Simulation summary

[r²SCAN+rVV10//rev-vdW-DF2] Ta(NH)Cl adsorbed on N-terminated ε-TaN(10-11) (remark: the same calculation in rev-vdW-DF2 missed its lab check): formation energy taking Ta(s), HCl(g), NH₃(g) and H₂(g) as the reference states = -3.52 eV
[r²SCAN ΔSCF on r²SCAN+rVV10 geometries] bare CoSi2(111), ending in a Si-Co-Si trilayer, surface Si atom (bonded to 3 Co and 2 Si, and to C of the adsorbate; level with the adsorbate-free surface's top heavy atom; one of 2 alike) beside intact adsorbed thiophene, coverage 0.91 per nm² (remark: its lab check passed, but had no case like this): binding energy Eb of the silicon 2p3/2 level with respect to the Fermi energy after calibration to one experimental line = 99.23 eV, binding energy offset of the silicon 2p3/2 photoemission peak from the substrate's own peak = -0.16 eV, initial-state contribution to the Si 2p3/2 core-level shift relative to the substrate peak = -0.13 eV, Si 2p3/2 core-level shift from the substrate line (final-state part only) = -0.03 eV
[PBE0-D3(BJ)] gaseous CdI2: Cd-I bond length (central atom to ligand) = 2.579 Å, IAO partial charge of the central Cd atom = 1.16 e, QTAIM charge on the central Cd = 0.78 e
[PBE0-D3(BJ)//ωB97X-D3(BJ)] gaseous InH3(NHMe2), name: (dimethylamine)trihydridoindium (remark: not checked against measurements; the ion is at best metastable; a dipole-bound anion wouldn't show in this basis): adiabatic electron affinity (AEA) with the anion as a loose complex of fragments = -0.01 eV